Simulation summary

PET-OMat-S (machine-learned potential) run on Cr8Mo (I4/mmm) finished: Hill-averaged shear modulus GH = 112.8 GPa, E_Hill = 286.3 GPa, C11 = 406.9 GPa, C12 = 105.9 GPa, C13 = 108.0 GPa, C33 = 406.5 GPa
DFT-PBEsol run on Rb4AuBr3 (Cmmm) finished: Hill-averaged shear modulus GH = 6.43 GPa, E_Hill = 16.58 GPa, highest phonon frequency at q = 0 for the cell used in the calculation = 91.15 cm⁻¹, ν (Hill average) = 0.289, longitudinal sound velocity vl (polycrystalline) = 2.325 km/s, transverse sound velocity vt of the polycrystalline aggregate = 1.266 km/s
MACE-MPA-0 (machine-learned potential) run on Al2Au3Zn (P4/mmm) finished: Hill-averaged shear modulus GH = 18.48 GPa, E_Hill = 52.65 GPa, C11 = 130.5 GPa, C12 = 111.3 GPa, C13 = 107.8 GPa, C33 = 133.2 GPa
PET-OMat-S (machine-learned potential) run on AgAl2Br8Cu (C2) finished: Hill-averaged shear modulus GH = 3.65 GPa, E_Hill = 8.95 GPa, highest phonon frequency at q = 0 for the cell used in the calculation = 392.0 cm⁻¹, ν (Hill average) = 0.228, longitudinal sound velocity vl (polycrystalline) = 1.729 km/s, transverse sound velocity vt of the polycrystalline aggregate = 1.027 km/s
PET-MAD-S 1.6+D3(BJ) (machine-learned potential) run on MgHg3Se4 (I-42m) finished: Hill-averaged shear modulus GH = 13.10 GPa, E_Hill = 36.07 GPa, C11 = 57.92 GPa, C12 = 44.15 GPa, C13 = 44.16 GPa, C33 = 58.30 GPa
MACE-MPA-0 (machine-learned potential) run on BIn3Sb4 (I-42m) finished: Hill-averaged shear modulus GH = 17.94 GPa, E_Hill = 47.87 GPa, C11 = 64.84 GPa, C12 = 41.37 GPa, C13 = 40.76 GPa, C33 = 59.31 GPa
PET-OMAD-S (machine-learned potential) run on Ag2Rb2SeTe (P-6m2) finished: Hill-averaged shear modulus GH = 15.88 GPa, E_Hill = 39.99 GPa, C11 = 72.23 GPa, C12 = 33.34 GPa, C13 = 10.85 GPa, C33 = 29.60 GPa
PET-MAD-S 1.6+D3(BJ) (machine-learned potential) run on AlH4Na (Cmcm) finished: Hill-averaged shear modulus GH = 7.90 GPa, E_Hill = 20.23 GPa, ν (Hill average) = 0.280, longitudinal sound velocity vl (polycrystalline) = 4.669 km/s, transverse sound velocity vt of the polycrystalline aggregate = 2.582 km/s, Debye temperature from elastic constants = 368.0 K
PET-OMAD-S (machine-learned potential) run on HfTaAl2 (Cmmm) finished: Hill-averaged shear modulus GH = 64.71 GPa, E_Hill = 166.7 GPa, ν (Hill average) = 0.288, longitudinal sound velocity vl (polycrystalline) = 4.670 km/s, transverse sound velocity vt of the polycrystalline aggregate = 2.550 km/s, Debye temperature from elastic constants = 327.7 K
rVV10 run on In3Ga3S3TeSe2 (P31m) finished: Hill-averaged shear modulus GH = 14.76 GPa, E_Hill = 37.87 GPa, highest phonon frequency at q = 0 for the cell used in the calculation = 269.3 cm⁻¹, enthalpy of mixing ΔH_mix from the P3m1 end members InGaSSe and InGaSTe = 0.058 meV per atom, ν (Hill average) = 0.283
PET-MAD-S 1.6 (machine-learned potential) run on Ga4HgP4Te (R3m) finished: Hill-averaged shear modulus GH = 32.66 GPa, E_Hill = 84.57 GPa, C11 = 120.5 GPa, C12 = 40.82 GPa, C13 = 36.31 GPa, C33 = 152.8 GPa
PET-OMat-S (machine-learned potential) run on Pt2Sc3 (P-3m1) finished: Hill-averaged shear modulus GH = 41.78 GPa, E_Hill = 110.8 GPa, C11 = 157.2 GPa, C12 = 79.08 GPa, C13 = 81.70 GPa, C33 = 159.2 GPa